Calculated properties

At the DD-RSH-CAM level, interstitial P in gamma-InSe in R3m shows a r_min(P–Se), charge state q = +1 of 2.32 angstrom, a r_min(P–In), charge state q = 0 of 2.47 angstrom and a r_min(P–In), charge state q = -1 of 2.44 angstrom.